{"formula": "amorphous SiO2 with 1.4 free OH per nm²", "case": "etch step (*O)3Si(OH) + HF(g) + NH3(g) → (*O)3SiF + H2O(g) + NH3(g) (HF replacing OH, with NH3 as the proton's relay), at the Si that starts bonded to O at 1.62, O at 1.64, O at 1.64 and O at 1.66 Å, whose 1.62 Å bond breaks, 1.45 nm² cell", "xc": "HSE06-D3(BJ)//r2SCAN+rVV10", "remark": "one patch of a glass that a learned potential made; one site of one small amorphous model; other bonds change too; the surface is metastable, as it has a lower form", "calculated thin-slab band gap including surface states after the reaction step and removal of any gaseous product [eV]": 6.95, "slab HOMO energy vs. vacuum after reaction, with any gas-phase product removed [eV]": -8.98, "slab LUMO energy vs. vacuum after reaction, with any gas-phase product removed [eV]": -2.03}
{"formula": "Si(100)-(2×1), with one Cl on each dimer atom", "case": "etch step (*Si)2(*SiCl)SnCl + HCl(g) → (*Si)2SnCl2 + *SiHCl (HCl breaking the Sn-Si dimer bond; Sn in place of the reacting Si atom), 1.18 nm² cell", "xc": "HSE06-D3(BJ)//r2SCAN+rVV10", "remark": "its k-points omit Γ, so the gap may be too wide", "calculated electronic band gap of the thin slab prior to the step, with surface states included [eV]": 1.92, "vacuum-aligned HOMO level of the starting slab [eV]": -6.58, "vacuum-aligned LUMO level of the starting slab [eV]": -4.66, "calculated thin-slab bandgap (transition state, surface states included) [eV]": 1.82, "calculated HOMO–LUMO gap of the thin slab with the reaction products adsorbed, including surface states [eV]": 1.88}